At the r²SCAN level, Ba2ScO4 (I4/mmm) shows a minimum plasma energy ħω_p over all directions of 1.22 eV, a ħω_p (largest principal component) of 1.74 eV, a Drude plasma frequency for E ∥ a of 1.22 eV, a ħω_p,b of 1.22 eV, a plasma energy along the c direction of 1.74 eV and an RMS Fermi velocity vF,rms of 1.46 10⁵ m/s.

According to r²SCAN, antiperovskite Co3InN has a G of 106 GPa and a Young's modulus of 272 GPa.

According to r²SCAN, Be2GaTi2 (Cmmm, #65) has an E_form of -0.37 eV per atom.

At the r²SCAN level, Pd3Se2 (R32, #155) shows an avg. imaginary dielectric constant from band-to-band transitions (800–2500 nm) of 38.7, a spectrally averaged (700–1350 nm) volume-normalised absorption of a small nanosphere in water of 5.1 μm² per μm³ and a spectrally averaged (400–700 nm) volume-normalised absorption of a small nanosphere in water of 26.2 μm² per μm³.

At the r2SCAN+rVV10 level, MoTaTi (C2/m, #12) shows a G of 75 GPa and a Young's modulus of 200 GPa.

At the r2SCAN+rVV10 level, AgRb2TaTe4 (Fddd, #70) shows a magnetization M of 0.00 Bohr magnetons per atom.

At the r2SCAN+rVV10 level, BaSrMgP2 (Cmc21) shows a calculated Eg (direct) of 1.61 eV.

At the Meep, on r2SCAN+U with the gap of HSE06 level, spinel Cr2HgO4 shows a wire-grid extinction ratio (ER) at λ = 193 nm of 28.8 dB and a wire-grid polarizer transmittance at 193 nm of 29 %.